First-principles data

Formula	Symmetry	Theory	Result
K2TlCrBr6	P21/c	r²SCAN+U+rVV10	field gradient Vzz (Cr) 0.60 ×10²¹ V/m²; field gradient's asymmetry (Cr) 0.59; quadrupole coupling size (Cr) 2.19 MHz; highest NQR line (Cr) 1.16 MHz
InBrF2	C2/m	r²SCAN+rVV10	field gradient Vzz (In) 3.89 ×10²¹ V/m²; field gradient's asymmetry (In) 0.41; quadrupole coupling size (In) 72.7 MHz; highest NQR line (In) 11.9 MHz; field gradient Vzz (Br) -29.7 ×10²¹ V/m²; field gradient's asymmetry (Br) 0.30
Li1 Rb1 S3 Ti1	No. 15	DFT-r2SCAN	field gradient Vzz (Rb) 3.80 ×10²¹ V/m²; field gradient's asymmetry (Rb) 0.41; quadrupole coupling size (Rb) 12.3 MHz; highest NQR line (Rb) 6.31 MHz; field gradient Vzz (Li) -0.049 ×10²¹ V/m²; field gradient's asymmetry (Li) 0.15
Sr4BiTe2Br	I4/mmm	r²SCAN+rVV10	field gradient Vzz (Bi) -10.9 ×10²¹ V/m²; field gradient's asymmetry (Bi) 0.00; quadrupole coupling size (Bi) 111 MHz; highest NQR line (Bi) 18.5 MHz; field gradient Vzz (Te) 1.36 ×10²¹ V/m²; field gradient's asymmetry (Te) 0.00
C₁₈H₁₄ClN₃O₃	No. 2	r²SCAN+rVV10	field gradient Vzz (Cl) 34.6 ×10²¹ V/m²; field gradient's asymmetry (Cl) 0.06; quadrupole coupling size (Cl) 68.4 MHz; highest NQR line (Cl) 34.2 MHz
Cu1 Ni1 V2	No. 123	DFT-r2SCAN	field gradient Vzz (V) 1.73 ×10²¹ V/m²; field gradient's asymmetry (V) 0.00; quadrupole coupling size (V) 2.17 MHz; highest NQR line (V) 0.465 MHz; field gradient Vzz (Ni) 0.11 ×10²¹ V/m²; field gradient's asymmetry (Ni) 0.00
Ni4 Sc3 Si2 Sn2	No. 71	DFT-r2SCAN	field gradient Vzz (Si) 2.47 ×10²¹ V/m²; field gradient's asymmetry (Si) 0.99
S3 Sn1 Ti1	No. 62	r²SCAN+rVV10	field gradient Vzz (Ti) -1.56 ×10²¹ V/m²; field gradient's asymmetry (Ti) 0.35; quadrupole coupling size (Ti) 9.33 MHz; highest NQR line (Ti) 1.97 MHz; field gradient Vzz (Sn) -11.7 ×10²¹ V/m²; field gradient's asymmetry (Sn) 0.57
Cr2 Ni1 S4	No. 12	DFT-r2SCAN	field gradient Vzz (Ni) -1.70 ×10²¹ V/m²; field gradient's asymmetry (Ni) 0.80; quadrupole coupling size (Ni) 6.68 MHz; highest NQR line (Ni) 3.67 MHz; field gradient Vzz (Cr) -1.19 ×10²¹ V/m²; field gradient's asymmetry (Cr) 0.20
Ge2 K3 Na1 Zn2	No. 6	DFT-r2SCAN	field gradient Vzz (Na) 0.65 ×10²¹ V/m²; field gradient's asymmetry (Na) 0.76; quadrupole coupling size (Na) 1.63 MHz; highest NQR line (Na) 0.891 MHz; field gradient Vzz (Zn) -13.9 ×10²¹ V/m²; field gradient's asymmetry (Zn) 0.18
Mo6 Ti1 V2	No. 12	DFT-r2SCAN	field gradient Vzz (Ti) 0.47 ×10²¹ V/m²; field gradient's asymmetry (Ti) 0.46; quadrupole coupling size (Ti) 2.82 MHz; highest NQR line (Ti) 0.591 MHz; field gradient Vzz (V) 0.61 ×10²¹ V/m²; field gradient's asymmetry (V) 0.87
Ag2 F8 Sr1 Zn1	No. 2	DFT-r2SCAN	field gradient Vzz (Ag) -12.5 ×10²¹ V/m²; field gradient's asymmetry (Ag) 0.45; field gradient Vzz (Sr) 6.24 ×10²¹ V/m²; field gradient's asymmetry (Sr) 0.68; quadrupole coupling size (Sr) 46.0 MHz; highest NQR line (Sr) 7.37 MHz
Br2 Cd1 Cu2 I2	No. 3	r²SCAN+rVV10	field gradient Vzz (Cd) -1.46 ×10²¹ V/m²; field gradient's asymmetry (Cd) 0.79; field gradient Vzz (I) -26.1 ×10²¹ V/m²; field gradient's asymmetry (I) 0.65; quadrupole coupling size (I) 434 MHz; highest NQR line (I) 121 MHz
vacancy-ordered double perovskite rubidium hexachloropalladate	No. 225	r²SCAN+rVV10	field gradient Vzz (Rb) 0.00 ×10²¹ V/m²; field gradient Vzz (Pd) 0.00 ×10²¹ V/m²; field gradient Vzz (Cl) 26.9 ×10²¹ V/m²; field gradient's asymmetry (Cl) 0.00; quadrupole coupling size (Cl) 53.1 MHz; highest NQR line (Cl) 26.6 MHz
C₁₆H₃₀Cl₄N₄O₂U	No. 2	r²SCAN+rVV10	field gradient Vzz (U) 73.3 ×10²¹ V/m²; field gradient's asymmetry (U) 0.06; field gradient Vzz (O) 0.30 ×10²¹ V/m²; field gradient's asymmetry (O) 0.30; quadrupole coupling size (O) 0.188 MHz; highest NQR line (O) 0.055 MHz
C24H26N4Ni2O16	P-1	r²SCAN+rVV10	field gradient Vzz (Ni) 9.39 ×10²¹ V/m²; field gradient's asymmetry (Ni) 0.35; quadrupole coupling size (Ni) 36.8 MHz; highest NQR line (Ni) 18.8 MHz
Y6Te5S	C2/m	r²SCAN+rVV10	field gradient Vzz (S) 0.43 ×10²¹ V/m²; field gradient's asymmetry (S) 0.13; quadrupole coupling size (S) 0.715 MHz; highest NQR line (S) 0.358 MHz
LaAgOTe	P4/nmm	DFT-r2SCAN	field gradient Vzz (O) 0.09 ×10²¹ V/m²; field gradient's asymmetry (O) 0.00; quadrupole coupling size (O) 0.055 MHz; highest NQR line (O) 0.017 MHz; field gradient Vzz (Te) 16.8 ×10²¹ V/m²; field gradient's asymmetry (Te) 0.00
Ag6 F12 Se1	No. 148	DFT-r2SCAN	field gradient Vzz (Ag) 2.30 ×10²¹ V/m²; field gradient's asymmetry (Ag) 0.73; field gradient Vzz (Se) 0.51 ×10²¹ V/m²; field gradient's asymmetry (Se) 0.00
C₁₆H₁₂F₁₆I₂N₂	No. 2	r²SCAN+rVV10	field gradient Vzz (N) -7.38 ×10²¹ V/m²; field gradient's asymmetry (N) 0.05; quadrupole coupling size (N) 3.65 MHz; highest NQR line (N) 2.78 MHz; field gradient Vzz (I) 126 ×10²¹ V/m²; field gradient's asymmetry (I) 0.02
ScNi9Ge2	P4/mmm	DFT-r2SCAN	field gradient Vzz (Sc) 0.75 ×10²¹ V/m²; field gradient's asymmetry (Sc) 0.00; quadrupole coupling size (Sc) 4.00 MHz; highest NQR line (Sc) 0.857 MHz; field gradient Vzz (Ge) -0.02 ×10²¹ V/m²
FeTaSe3	P21/m	r²SCAN+rVV10	field gradient Vzz (Fe) -7.81 ×10²¹ V/m²; field gradient's asymmetry (Fe) 0.22; field gradient Vzz (Ta) -5.36 ×10²¹ V/m²; field gradient's asymmetry (Ta) 0.00; quadrupole coupling size (Ta) 411 MHz; highest NQR line (Ta) 88.0 MHz
Ag1 F1 Ra1 Te1	No. 129	r²SCAN+rVV10	field gradient Vzz (Ag) -0.55 ×10²¹ V/m²; field gradient's asymmetry (Ag) 0.00; field gradient Vzz (Ra) 12.7 ×10²¹ V/m²; field gradient's asymmetry (Ra) 0.00; field gradient Vzz (Te) 3.94 ×10²¹ V/m²; field gradient's asymmetry (Te) 0.00
In1 Pd4 Pt3	No. 12	DFT-r2SCAN	field gradient Vzz (In) 1.68 ×10²¹ V/m²; field gradient's asymmetry (In) 0.14; quadrupole coupling size (In) 31.4 MHz; highest NQR line (In) 5.23 MHz